Calculated properties

| formula | system | functional | remark | result |
|---|---|---|---|---|
| a-HfO₂ with an OH site density of 6.7 sites/nm² | reaction [C6H5FN]* + HfCl4 → Cl* + [C6H5FN]HfCl3 at a full inhibitor layer of FC6H4NH2 (bound by FC6H4NH2 + OH* → C6H5NF* + H2O; 3.3 per nm²), at a gas pressure of 10 Pa, in a 1.19 nm² simulation cell | transition-state theory on ωB97M-V//r2SCAN+rVV10 | not checked against measurements; from a constrained structure, not a true saddle; in the adsorbed product the ligand only bridges to the surface; one patch of a glass that a learned potential made; the constraint may raise the top; with estimated vibrations | log10 of the net rate per site in s⁻¹, ignoring competing reactions (150 °C) 1.5; log10 of the net rate per site in s⁻¹, ignoring competing reactions (250 °C) 1.0; log10 of the net rate per site in s⁻¹, ignoring competing reactions (350 °C) 0.7 |
| a-Si₃N₄ with 4.3 NH₂/nm² and 4.3 NH/nm² | reaction Mo(CO)6 → MoC6O6(NH2)* (in which the surface's Si-N bond parts, with what it took from the surface in brackets) at a full inhibitor layer of octylphosphonic acid (bound by OctPO3H2 + NH2* → PC8H18O3* + NH3; 4.3 per nm²), 1.16 nm² supercell | HSE06-D3(BJ)//r2SCAN+rVV10 | not checked against measurements; from a constrained structure, not a true saddle; its edge-sharing tetrahedra may be unusually reactive; one patch of a glass that a learned potential made; other bonds change too; the slab has a lower form | transition-state energy (relative to the separated reactants) 7.86 eV; activation barrier (from the adsorbed state) 8.38 eV; shift of the transition-state energy by the inhibitor (inhibited less uninhibited surface, each at its best site) 6.98 eV |
| a-SiO₂ with an OH site density of 4.1 sites/nm² | reaction RuCpEt(CO)2 → Ru(C5H5)Et(CO)* + CO (RuCpEt(CO)2 = dicarbonyl(cyclopentadienyl)(ethyl)ruthenium) at a full inhibitor layer of bis(dimethylamino)dimethylsilane (bound by SiMe2(NMe2)2 + H* → SiC4H12N* + C2H7N; 2.1 per nm²), at a gas pressure of 10 Pa, in a 1.45 nm² simulation cell | transition-state theory on optB88-vdW//r2SCAN+rVV10 | not checked against measurements; from a constrained structure, not a true saddle; one patch of a glass that a learned potential made; the slab has a lower form; with estimated vibrations | log10 of the rate constant of the reaction from the adsorbed state in s⁻¹ (250 °C) -13.2 |
| clean Ru(0001) | reaction Hf(NMe2)4 → Hf(NMe2)3* + NMe2* (Hf(NMe2)4 = tetrakis(dimethylamido)hafnium) at a full inhibitor layer of (dimethylamino)dimethyl(octyl)silane (bound by SiMe2(nOct)(NMe2) → SiC12H28N* + ½ H2; 1.9 per nm²), at a gas pressure of 10 Pa, in a 1.57 nm² simulation cell | transition-state theory on rev-vdW-DF2//r2SCAN+rVV10 | not checked against measurements; from a constrained structure, not a true saddle; the final products' energy is unknown; the inhibitors move aside, over an unknown barrier; with estimated vibrations | log10 of the net rate per site in s⁻¹, ignoring competing reactions (350 °C) -22.2 |
| clean Cu(110) | reaction Ru(tmm)(CO)3 → Ru(tmm)(CO)2* + CO* (Ru(tmm)(CO)3 = tricarbonyl(trimethylenemethane)ruthenium) at a full inhibitor layer of aniline (bound by aniline → C6H6N* + ½ H2; 3.7 per nm²), at a gas pressure of 10 Pa, in a 1.08 nm² simulation cell | transition-state theory on rev-vdW-DF2//r2SCAN+rVV10 | not checked against measurements; from a constrained structure, not a true saddle; with estimated vibrations | Arrhenius activation energy of the reaction from the adsorbed state (250 °C) 1.29 eV; log10 of the rate constant of the reaction from the adsorbed state in s⁻¹ (250 °C) 0.1; log10 of the reverse rate constant in s⁻¹ (250 °C) 5.5; log10 of the forward rate per site in s⁻¹, ignoring the reverse reaction (250 °C) -9.4 |
| a-WO₃ surface (4.1 OH nm⁻²) representing the native oxide of tungsten | MoO2Cl2 adsorbed on a full inhibitor layer of 3-hexyne (bound by hexyne + H* → C6H11*; 2.7 per nm²), less one molecule per cell,, at a gas pressure of 10 Pa, in a 1.46 nm² simulation cell | transition-state theory on HSE06-D3(BJ)//r2SCAN+rVV10 | not checked against measurements; one patch of a glass that a learned potential made; with estimated vibrations | log10 of the equilibrium fractional coverage by the intact molecule, ignoring reactions (400 °C) -7.7 |
| clean W(110) | MoCl5 adsorbed on a full inhibitor layer of butylsilane (bound by SiH3(nBu) → SiC4H11* + ½ H2; 4.7 per nm²), less one molecule per cell,, 1.48 nm² supercell | transition-state theory on rev-vdW-DF2//r2SCAN+rVV10 | not checked against measurements; the adsorbed precursor is ionized, so this holds only at about one per cell; the reference layer relaxed to a lower form; with estimated vibrations | Arrhenius activation energy of molecular desorption (400 °C) 1.51 eV; log10 of the rate constant of molecular desorption in s⁻¹ (250 °C) 2.3; log10 of the rate constant of molecular desorption in s⁻¹ (400 °C) 5.6; log10 of the rate constant of molecular desorption in s⁻¹ (550 °C) 7.6 |
| clean Mo(110) | reaction AlCl3 → AlCl2* + Cl* at a full inhibitor layer of (dimethylamino)trimethylsilane (bound by SiMe3(NMe2) → SiC5H14N* + ½ H2; 2.0 per nm²), 1.54 nm² supercell | r2SCAN+rVV10 | not checked against measurements; a higher saddle may lie on the way; the inhibitors move aside, over an unknown barrier | transition-state energy (relative to the separated reactants) -2.40 eV; shift of the transition-state energy by the inhibitor (inhibited less uninhibited surface, each at its best site) 0.30 eV |
| clean (100)-oriented TiN surface | reaction [C6H13S]* + Mo(CO)6 → [C6H13S]Mo(CO)5* + CO at a full inhibitor layer of hexanethiol (bound by HexSH → C6H13S* + ½ H2; 5.6 per nm²), 1.78 nm² supercell | r2SCAN+rVV10 | not checked against measurements; from a constrained structure, not a true saddle | transition-state energy (relative to the separated reactants) 5.56 eV |
| bare C54-TiSi2(001) | reaction C5H7O2* + H2O → Hacac + OH* at a full inhibitor layer of acetylacetone (enol) (bound by Hacac → C5H7O2* + H*; 2.6 per nm²), 1.57 nm² cell, gas at 10 Pa | transition-state theory on r2SCAN+rVV10 | this method missed its lab check on layers' densities and losses; a structure isn't fully relaxed; includes a rearrangement of the surface; the slab has a lower form | log10 of the net rate per site in s⁻¹, ignoring competing reactions (150 °C) -8.6; log10 of the net rate per site in s⁻¹, ignoring competing reactions (250 °C) -5.6; log10 of the net rate per site in s⁻¹, ignoring competing reactions (350 °C) -3.7; log10 of the net rate per site in s⁻¹, ignoring competing reactions (450 °C) -2.3 |
| (NH₂ + H)/Si(100)-(2×1) (1 NH₂ and 1 H per dimer, all NH₂ on the same side of the row) | reaction N-H* + RuO4 → N-RuO3(OH)*, 1.18 nm² supercell | r2SCAN+rVV10 | not checked against measurements | reaction energy (from the separated reactants to the adsorbed products) 0.10 eV |
| bare CoSi₂(111) slab with a Si-Co-Si top trilayer | reaction MoO2Cl2 → MoO2Cl* + Cl* at a full inhibitor layer of (dimethylamino)trimethylsilane (bound by SiMe3(NMe2) → SiC5H14N* + H*; 2.7 per nm²), less one molecule per cell,, at a gas pressure of 10 Pa, in a 1.10 nm² simulation cell | transition-state theory on optB88-vdW//r2SCAN+rVV10 | not checked against measurements; from a constrained structure, not a true saddle; the product can fall back, so it assumes a further step that takes 1 s; with estimated vibrations | log10 of the net rate per site in s⁻¹, ignoring competing reactions (250 °C) 3.6; log10 of the net rate per site in s⁻¹, ignoring competing reactions (400 °C) 3.0; log10 of the net rate per site in s⁻¹, ignoring competing reactions (550 °C) 1.3 |